At the r2SCAN+rVV10 level, Pt2GaAl3 in Immm shows a formation enthalpy of -0.80 eV/atom. At the r²SCAN level, LiTbW2O8 in C2 shows a formation enthalpy of -2.74 eV/atom.